DFT results

| formula | space group | method | B0 [GPa] |
|---|---|---|---|
| Zr₂FeCo₂ | No. 71 | DFT-r2SCAN | 144 |
| C₇H₁₀FN₃O₃S | No. 2 | r2SCAN+rVV10 | 15 |
| CaIn₅Ga | No. 123 | DFT-r2SCAN | 43 |
| GaTeBr | No. 36 | r2SCAN+rVV10 | 21 |
| minrecordite CaZn(CO₃)₂ | - | DFT-r2SCAN | 106 |
| Hg₂CdSeS₂ | No. 36 | r2SCAN+rVV10 | 59 |
| Mn2Co3Si | Cmmm | DFT-r2SCAN | 210 |
| L12 TaRh3 | Pm-3m | DFT-r2SCAN | 287 |
| Li₃AlAs₂ | No. 72 | DFT-r2SCAN | 36 |
| tungsten sulfoselenide (WSeS) | No. 187 | r2SCAN+rVV10 | 56 |
| Ti3Ni20B6 | Fm-3m | DFT-r2SCAN | 247 |
| BaSrTiS4 | P21/m | r2SCAN+rVV10 | 37 |